DFT results

1. silicon carbide in P6_3mc, Sc on the Si sublattice at the C-terminated core of the Frank partial dislocation of vacancy character, 4H polytype, Burgers vector 1/4[0001], line along ⟨11-20⟩, fault plane (0001), lowest core structure found, one defect per 12.3 Å of line: r2SCAN (remark: this method missed its lab check in Si; the clean core has a lower form, which was corrected for) binding energy to the dislocation (positive if they attract, Fermi level 0.57 eV above the valence band) 3.33 eV, binding energy to the dislocation (positive if they attract, Fermi level 1.74 eV above the valence band) 2.43 eV